[PBEsol] Hf₃CN₂ in I4/mmm, on the lattice of Ti3CN2: DOS within ~0.2 eV of E_F = 0.199 states/eV per atom
[LDA] MgCd2S3 in Immm: computed band gap = 0.4 eV
[HSE06] CaCd2ZnSe4 in R3m: volume = 29 Å³ per atom
[r2SCAN] ordered GeS₀.₄Se₀.₂Te₀.₄ in C2/m: heat of formation = 0.0 eV per atom